DFT results

1. Pd5Cu2Au [Immm]: DFT-r2SCAN calculated band gap including spin-orbit coupling 0.00 eV
2. V3Ni4Pt intermetallic [I4/mmm]: DFT-r2SCAN calculated band gap including spin-orbit coupling 0.00 eV